Simulation summary

SnNi2Pu2 (#127); optPBE-vdW (remark: not the ground state); magnetic moment per atom 2.0 Bohr magnetons per atom
V2Ti2ZrN5 (#139), (110) facet, thickness t = 6.4 Å; PBEsol (remark: doubtful); spin polarisation near the Fermi level 16.10 %
KCl2F (P4/mmm); r²SCAN (remark: doubtful); harmonic mean of the directional hole effective masses 2.145 m₀
ScCa2SbO6 (#14), Bi replacing Sb, 1 of 4 replaced; LDA (remark: doubtful: it includes the strain energy of another functional's geometry); substitutional energy 2.9 eV